Computed values

Ta3FeRu2 (space group Cmmm) | r2SCAN meta-GGA | electrons per atom (filled shells, Ta 5d): 3.9 | band centre from the Fermi level (filled shells, Ta 5d): -3.31 eV | electrons per atom (filled shells, Fe 3d): 6.8 | band centre from the Fermi level (filled shells, Fe 3d): -2.42 eV | electrons per atom (filled shells, Ru 4d): 7.3 | band centre from the Fermi level (filled shells, Ru 4d): -3.68 eV
NaZnCrCl6 (space group P-31c) | r2SCAN+U | mean spins with what they induce (Cr): 3 μB
Ca2FeAl2HSi4BO16 (space group P-1) | r2SCAN+U | gap slope with pressure: 0.5 meV/GPa | computed gap slope with log volume: -0.06 eV | computed least direct gap slope with log volume: -0.10 eV | log moment slope with log volume: -0.01 | hydrostatic bulk modulus: 123 GPa
Sc2Sn (space group P63/mmc) | r2SCAN meta-GGA | net spin moment (with spin-orbit coupling): 1.74 μB per formula unit
Mn2Mo3O8 (space group P6_3mc) | r2SCAN+U | electrons per atom (filled shells, Mn 3d): 5.2 | band centre from the valence band top (filled shells, Mn 3d): -2.47 eV | electrons per atom (filled shells, Mo 4d): 3.9 | band centre from the valence band top (filled shells, Mo 4d): -3.72 eV | electrons per atom (filled shells, O 2p): 4.9 | band centre from the valence band top (filled shells, O 2p): -4.19 eV
In3Sb (space group Pmmm) | r2SCAN+rVV10 | elastic constant (C11): 56.6 GPa | elastic constant (C12): 34.7 GPa | elastic constant (C13): 43.0 GPa | elastic constant (C22): 51.8 GPa | elastic constant (C23): 34.3 GPa | elastic constant (C33): 53.9 GPa
Co5Zn3 (space group Cmmm) | r2SCAN meta-GGA | states at the Fermi level per eV per atom of its element (Co 3d): 0.55 | states at the Fermi level per eV per atom of its element (Zn 3d): 0.009
TiSe5 (space group Cmcm) | r2SCAN+rVV10 (remark: metallic, and in good metals electrons carry most of the heat) | bulk over shear modulus: 1.99 | longitudinal sound speed: 3.27 km/s | transverse sound speed: 1.79 km/s | mean sound speed: 2.00 km/s | Debye temperature: 205 K | minimum lattice thermal conductivity: 0.45 W/(m K)